Calculations on interstitial I in rhodium monosilicide (Pnma) (competing low-energy geometry, I_Si plus the kicked-out Si in an off-lattice position, I coordination: 6 Rh + 3 Si, d(I–nearest ideal Si site) = 0.10 Å) with r2SCAN yield a Bader charge of I of 0.18 e and a Bader volume of I of 19.5 Å³.